Task: estimate the PBEsol result for Ca₅CdO₆ in No. 8 (+0.75% uniaxial strain along [100]).
Answer: E(ε) − E(0) 0.333 meV atom⁻¹ and axial stress under uniaxial loading (tensile positive) 0.908 GPa

Task: estimate the rVV10 result for iron diiodide (FeI₂) in No. 12.
Answer: DOS within ~0.4 eV of EF 0.918 states/eV per atom and largest single-site spin moment (m_max) 3.337 μB
As measured, FeI2 (CdI2 type, P-3m1) has an ordered moment of 3.7 μB (for Fe).

Task: estimate the PBE+D3 result for aluminium trichloride (AlCl₃) in No. 12.
Answer: calculated smallest direct gap 5.121 eV

Q: What does PBEsol give for MgNiCo4O8 in F-43m (remark: doubtful)?
A: The magnetization M is 0.1 μ_B/atom.

Q: What does rVV10 give for HfPtS₄ in No. 12?
A: The effective mass of electrons is 0.38 mₑ.

Q: What does PBEsol give for K3AuH4O4 in Imm2?
A: The formation enthalpy is -1.1 eV per atom.

Task: estimate the r2SCAN result for AgAsHgS₃ in No. 9 (-1.5% biaxial strain in the (001) plane).
Answer: longest S bond length in the first coordination shell 2.956 Å and lattice strain Δd/d0 of the (001) planes 1.794 %

Task: estimate the PET-OMAD-S (machine-learned potential) result for NaO₆SrTa₂ in No. 65 (-1% biaxial strain in the (001) plane).
Answer: E(ε) − E(0) 2.358 meV atom⁻¹ and avg. in-plane stress (+ = tension) -2.982 GPa

Task: estimate the PBEsol result for ordered Sc₀.₅In₀.₅N in No. 166 (-1% biaxial strain in the (0001) plane).
Answer: frequency of the lowest Γ-point optical mode (negative values denote imaginary frequencies) 136.8 cm^-1

Q: What does PBEsol give for a two-dimensional crystal of stannic sulfide (SnS₂) (+3% biaxial strain in its plane)?
A: The electron affinity is 5.4 eV.

Task: estimate the PET-OMat-S (machine-learned potential) result for Al₃Cu₂ in No. 164 (+1.6% biaxial strain in the (0001) plane).
Answer: frequency of the lowest Γ-point optical mode (negative values denote imaginary frequencies) 102.6 cm^-1

Task: estimate the PET-MAD-S 1.6 (machine-learned potential) result for ordered Sc₀.₈In₀.₂N in No. 71.
Answer: volume per atom 12 Å³ per atom